Computed values

Q: What does PBEsol on r2SCAN+rVV10 geometries give for perovskite SrZrO3 with 1 Y_Zr and 1 Nb_Zr substitutions in 8 formula units (lowest arrangement found, stress-free, space group P-1, pseudocubic axes a ≤ b ≤ c) (remark: not checked against measurements)?
A: The mean Born effective charge of Sr along a is 2.44 e, the mean Born effective charge of Sr along b is 2.49 e, the mean Born effective charge of Sr along c is 2.55 e, the mean Born effective charge of Zr along a is 5.95 e, the mean Born effective charge of Zr along b is 5.93 e and the mean Born effective charge of Zr along c is 5.91 e.